Ga2ZnPt4Sc [P4/mmm]
functional: DFT (r2SCAN)
scandium electric field gradient (Vzz): 0.24 ×10²¹ V/m²
scandium electric field gradient (EFG) asymmetry parameter: 0.00
Sc NQCC (absolute value): 1.27 MHz
position of the highest-frequency peak in the scandium NQR spectrum: 0.273 MHz
zinc electric field gradient (Vzz): 1.58 ×10²¹ V/m²
zinc electric field gradient (EFG) asymmetry parameter: 0.00

TiRhMnTe4 [P1]
functional: DFT (r2SCAN)
Te 5s orbital occupancy per atom: 1.8
tellurium 5s band centre (filled states only, Fermi level at zero): -11.89 eV
Te 5p orbital occupancy per atom: 4.4
tellurium 5p band centre (filled states only, Fermi level at zero): -3.57 eV